Calculated properties

Task: estimate the EAM (force field) result for Cu<sub>4</sub>PtAg<sub>4</sub> (space group No. 139) (remark: doubtful: the cell and its end members may not have kept one structure).
Answer: energy of mixing from Pt5Ag4 and Cu5Ag4 in the I4/mmm structure -4.219 meV/atom